Simulation summary

1. cubic Nd2V2O7 [Fd-3m], +1.5% biaxial strain in the (001) plane: PBEsol (remark: doubtful) energy relative to the unstrained cell 6.268 meV/atom